First-principles data

Formula  Space group  Case  Functional  Remark  Vacuum work function [eV]
InGa2PSb2  I-4m2, No. 119  (100) facet, 6.4 Å thick layer  PBEsol  doubtful  4.68